We ran WC on the (11-20) surface of BeGeAs2 in R3m (3.8 Å film) and found that its CBM depth below vacuum is 4.4 eV. We ran LAK on the ordered Sn0.5Si0.5O2 (100) surface in P-42_1m (9.1 Å film) and found that its CBM depth below vacuum is 4.9 eV. We ran PBE+D3 on a two-dimensional structure of BiSbSeTe2 in R3m (3 layers) (remark: doubtful) and found that its CBM depth below vacuum is 4.7 eV. When a sheet of ZrSSe in P3m1 (2 layers) is calculated with PBE+D3(BJ), the CBM depth below vacuum is 5.3 eV. We ran r²SCAN on the (10-10) surface of wurtzite AlAs in P63mc (14.0 Å film) and found that its CBM depth below vacuum is 3.8 eV. Measurements on AlAs (F-43m) find an electron affinity of 3.5 eV (approximate value). When a sheet of PbZnO2 in P4mm (2 layers) is calculated with HSE06 (remark: doubtful), the CBM depth below vacuum is 2.7 eV. When a two-dimensional structure of In3GaSe3S is calculated with LDA (remark: doubtful), the CBM depth below vacuum is 4.7 eV. When the zinc-blende copper(I) chloride (110) surface (11.2 Å film) is calculated with LDA, the CBM depth below vacuum is 4.2 eV.